According to PBEsol, a neutral gallium vacancy defect (Vac_Ga) (next to 1 N) in Ga₅NAs₄ [Imm2] (30-atom supercell, referenced to the pure elements) has a defect formation energy of 3.03 eV.

At the MACE-MPA-0 (machine-learned potential) level, a neutral oxygen vacancy defect (Vac_O) (site 2 of 3) in NbTi₃O₈ [Immm] (36-atom supercell, referenced to the pure elements) shows a defect formation energy of 5.06 eV.

According to optB88-vdW, a neutral Cu vacancy (next to 4 Al, 7 Cu and 3 Ru) in Ru2Cu7Al3 [P3m1] (36-atom cell, from the pure elements) (remark: doubtful: it includes the strain energy of another functional's geometry) has a defect formation energy of 0.05 eV.

According to PBEsol, a neutral O interstitial in Hf10In3Sb3 [P-62m] (32-atom cell, from the pure elements) has a defect formation energy of -5.13 eV.

According to r2SCAN+rVV10, a neutral nitrogen vacancy defect (Vac_N) in CrHfCN [Cm] (32-atom supercell, referenced to the pure elements) (remark: doubtful: it includes the strain energy of another functional's geometry) has a defect formation energy of 3.04 eV.

According to HSE06, a neutral F vacancy (site 2 of 3) in Sc2InF7 [Cmmm] (30-atom cell, from the pure elements) has a defect formation energy of 6.63 eV.

According to r²SCAN, a neutral lithium interstitial defect (Liᵢ) in MgMnO₂ [C2/m] (32-atom supercell, referenced to the pure elements) has a defect formation energy of 3.54 eV.

According to r²SCAN, a neutral S vacancy (5-fold site) in Ge6S3SeTe2 [P1] (24-atom cell, from the pure elements) (remark: doubtful: it includes the strain energy of another functional's geometry) has a defect formation energy of 1.66 eV.

At the PBEsol level, a neutral Co vacancy in Ta2Ru5Co [P4/mmm] (32-atom cell, from the pure elements) shows a defect formation energy of 2.63 eV.

According to r2SCAN+D3(BJ), a neutral native oxygen interstitial (Oᵢ) in RbVOBr₄ [C2] (28-atom supercell, referenced to the pure elements) has a defect formation energy of -0.22 eV.

At the r2SCAN+rVV10 level, a neutral oxygen vacancy defect (Vac_O) (3-fold site) in Ca₂FeIrO₆ [C2/m] (40-atom supercell, referenced to the pure elements) (remark: not the ground state; doubtful) shows a defect formation energy of 3.40 eV.

At the SevenNet-l3i5 (machine-learned potential) level, a neutral nitrogen interstitial defect (Nᵢ) in Y₃Rh₂ [R3̄] (30-atom supercell, referenced to the pure elements) shows a defect formation energy of -2.81 eV.

At the r2SCAN+rVV10 level, a neutral Mn vacancy (6-fold site) in Nb6Mn3O11 [P-3m1] (40-atom cell, from the pure elements) (remark: not the ground state; doubtful: it includes the strain energy of another functional's geometry) shows a defect formation energy of 1.47 eV.

According to r²SCAN, a neutral Mn-on-Ga antisite in WMn2Ga [Fm-3m] (32-atom cell, from the pure elements) (remark: doubtful) has a defect formation energy of 0.67 eV.

At the mBEEF level, a neutral titanium-on-niobium antisite (Ti_Nb) (4-fold site) in ZnTiNb₂O₈ [P2] (24-atom supercell, referenced to the pure elements) (remark: doubtful: it includes the strain energy of another functional's geometry) shows a defect formation energy of 1.54 eV.

According to OFR2, a neutral Ge-on-Sn antisite in SnGe7 [C2/m] (32-atom cell, Ge-rich) (remark: doubtful: it includes the strain energy of another functional's geometry) has a defect formation energy of 0.13 eV.

According to r²SCAN, a neutral aluminum-on-silver antisite (Al_Ag) (site 1 of 4) in CoAg₄Al₃ [R3m] (32-atom supercell, referenced to the pure elements) (remark: doubtful: it includes the strain energy of another functional's geometry) has a defect formation energy of 0.20 eV.

According to r2SCAN+D4+SOC, a neutral P-on-S antisite in La3P2S [P-3m1] (54-atom cell, from the pure elements) (remark: doubtful: it includes the strain energy of another functional's geometry) has a defect formation energy of 1.45 eV.

According to OFR2, a neutral F interstitial in Cu6CrO8 [Fm-3m] (30-atom cell, from the pure elements) (remark: doubtful: it includes the strain energy of another functional's geometry) has a defect formation energy of -2.54 eV.

At the HSE06 level, a neutral Ca vacancy (5-fold site) in Ca5Ge3 [I4/mcm] (32-atom cell, Ge-rich) (remark: doubtful: it includes the strain energy of another functional's geometry) shows a defect formation energy of 1.54 eV.

At the LDA level, a neutral yttrium vacancy defect (Vac_Y) (site 1 of 2) in Y₂ZnGa₃ [P3m1] (24-atom supercell, referenced to the pure elements) (remark: doubtful: it includes the strain energy of another functional's geometry) shows a defect formation energy of 2.94 eV.

According to N12, a neutral calcium-on-copper antisite (Ca_Cu) in quadruple perovskite CaCu₃Mn₄O₁₂ (40-atom supercell, referenced to the pure elements) (remark: doubtful: it includes the strain energy of another functional's geometry) has a defect formation energy of -4.43 eV.

According to GAM, a neutral strontium-on-calcium antisite (Sr_Ca) in SrCa₃Pt [Pm3̄m] (40-atom supercell, referenced to the pure elements) (remark: doubtful: it includes the strain energy of another functional's geometry) has a defect formation energy of 0.17 eV.

At the r²SCAN level, a neutral bismuth vacancy defect (Vac_Bi) in HfTiBi [Pnma] (24-atom supercell, referenced to the pure elements) shows a defect formation energy of 2.18 eV.

At the PBEsol level, a neutral antimony vacancy defect (Vac_Sb) in Rb₅AgSb₂ [R3̄m] (32-atom supercell, referenced to the pure elements) shows a defect formation energy of 2.83 eV.

According to r²SCAN, a neutral Sn vacancy in Ta3V4Sn [P4/mmm] (32-atom cell, from the pure elements) has a defect formation energy of 4.33 eV.

At the r²SCAN level, a neutral In vacancy in Zr3InN [Cmcm] (30-atom cell, from the pure elements) shows a defect formation energy of 2.97 eV.

At the r²SCAN level, a neutral magnesium vacancy defect (Vac_Mg) in SrMgPdZn [R3m] (32-atom supercell, referenced to the pure elements) shows a defect formation energy of 1.22 eV.

At the r²SCAN level, a neutral N vacancy in Mn3AgN [P-4m2] (30-atom cell, from the pure elements) shows a defect formation energy of 1.70 eV.

According to HSE06, a neutral molybdenum-on-vanadium antisite (Mo_V) in Ta₂V₃Mo [R3̄m] (24-atom supercell, referenced to the pure elements) (remark: doubtful: it includes the strain energy of another functional's geometry) has a defect formation energy of 0.07 eV.

At the HSE06 level, a neutral arsenic vacancy defect (Vac_As) (4-fold site) in ordered BaAg₂Sb₀.₅As₁.₅ [P4̄m2] (30-atom supercell, referenced to the pure elements) (remark: doubtful: it includes the strain energy of another functional's geometry) shows a defect formation energy of 0.17 eV.

According to HSE06, a neutral Cl vacancy (site 1 of 2) in Cs2NiCl5 [I4mm] (32-atom cell, from the pure elements) (remark: doubtful: it includes the strain energy of another functional's geometry) has a defect formation energy of 0.55 eV.